{"compound": "α-aluminum oxide", "space_group": "R-3c, #167", "system": "carbon-on-oxygen substitution (CO), charge 0, spin 1, about C2 symmetry, nucleus: Al with 5 O at 1.83 to 2.06 Å and 1 C at 2.09 Å, 2.09 Å from the atom with the most spin, mean of 2 alike", "method": "HSE", "remark": "the sign means little, as η is near 1", "quadrupole coupling constant CQ(²⁷Al) [MHz]": -3.91, "quadrupole asymmetry parameter": 0.97}